We ran DFT-PBEsol on the P21/c monoclinic phase of HfO2 with Ba dopants at 3.12% of cation sites and charge-neutralizing O vacancies at 1.56% of sites (epitaxially strained to the (001) plane of the polar phase at +2% biaxial strain, in its own lowest-energy orientation, single Hf31BaO63 SQS) (remark: not checked against measurements) and found that its mean static permittivity (at fixed strain) is 18.5, its static permittivity normal to the film (at fixed strain, with its long axis in the film's plane and its twofold axis in the film's plane) is 20.8, its mean optical permittivity is 4.92, its lowest principal static permittivity (at fixed strain) is 15.7, its middle principal static permittivity (at fixed strain) is 18.9 and its highest principal static permittivity (at fixed strain) is 20.8.